| Compound | Symmetry | System | Method | Remark | Result |
|---|---|---|---|---|---|
| an O vacancy with added NH near the interface of Al2O3 on Si(001) | - | 0.2 Å into the amorphous Al2O3 from interface 1, the upper (001) face of Si against Al2O3 | r²SCAN | one site in one model; not checked against measurements | E_pass with N₂ and H₂ molecules, EF at midgap of Si, negative means exothermic -2.07 eV; ΔEr of passivation by NH₃ releasing H₂ (ΔEr < 0 exothermic), EF = midgap of Si -1.08 eV |
| formation of Al(CH₃)₂* and Cl* from Al(CH₃)₂Cl* on the Al/Co-terminated CoAl(110) slab with Al preadsorbed at an areal density of 14.3 nm⁻² | - | lateral cell area: 0.91 nm² | r2SCAN+rVV10//rev-vdW-DF2 | the same calculation in rev-vdW-DF2 missed its lab check on clean surfaces' barriers; an adsorbed state may be short-lived; the slab's lower magnetic state isn't used; further bonds break past the saddle; the top lies below the separated reactants or products | activation barrier for the back reaction starting from separately adsorbed products -0.04 eV |
| rutile SnO2 | P42/mnm | Bi on Sn's site, charge 0, spin 1/2, about D2h symmetry, nucleus: Sn with 6 O at 2.04 to 2.08 Å, 3.78 Å from the atom with the most spin, mean of 4 alike | PBEsol on HSE06 geometries | - | net unpaired spin inside the atomic Voronoi polyhedron 0.005 electrons |
| GaMe3 adsorbed on GaAs(100)-(2×2), ending in As-S pairs | - | coverage 0.78 × 10¹⁴ cm⁻², molecular state | r2SCAN+rVV10 | at best metastable, as a reacted form is lower in r2SCAN+rVV10 | deformation energy of the surface 0.02 eV; energy cost of distorting the adsorbate from its free geometry to its adsorbed geometry 0.11 eV; interaction energy between the distorted adsorbate and distorted surface -0.95 eV; Ec^nl contribution to E_ads -0.37 eV |